First-principles data

crystal; space group; case; lab value; method; remark; result
Hg₃SeTe₂; P3m1, No. 156; (112̄0) slab, 4.5 Å thick; -; HSE06; -; calculated Eg 1.92 eV
In2GaPAs2; Imm2; -; -; PET-OMat-S (machine-learned potential); -; bulk modulus B0 55 GPa
intermetallic IrCu; P4/mmm, No. 123; (110) slab, 15.0 Å thick; -; PBEsol; -; D(E) averaged from about 0.2 eV below to about 0.2 eV above EF 1.607 states/eV per atom
GeSb2Te4; -; sheet; -; r2SCAN; doubtful; IP 4.65 eV
monoclinic indium germanate; -; (110) slab, 15.7 Å thick; -; PBE; -; E_vac − E_CBM 5.62 eV
Re3Ni; P63/mmc; (0001) surface, 8.7 Å film; -; PBE; -; calculated Eg 0.00 eV
In₂Ga₄P₂Sb₃As; P1, No. 1; -; -; r2SCAN; -; mean Sb–neighbor distance (4 nearest neighbors) 2.683 Å
Mg₃ZnS₂O₂; Cmmm, No. 65; -; -; PBEsol; -; bulk modulus B0 97 GPa
Cd₂ZnSeTe₂; P3m1, No. 156; As atom occupying a Se lattice site, on 1 of 4 sublattice sites; -; PBEsol; -; "unit-cell parameter a 4.371 Å; unit-cell parameter c 10.87 Å; ⟨d⟩ from the doped site to its 4 NNs 2.568 Å; volume change per atom -0.570 %"
LiCu2F5; Cmcm; (001) surface, 9.7 Å film; -; PET-OMat-S (machine-learned potential); -; γ_surf 0.26 J/m^2
Sc2O3; R-3; -; Sc2O3 (Ia-3): band gap 6.0 eV (approximate); PBE; -; calculated Eg 4.15 eV
HfPtGe2; Pmn21; (100) surface, 5.8 Å film; -; PBEsol; doubtful; D(E) averaged from about 0.2 eV below to about 0.2 eV above EF 0.285 states/eV per atom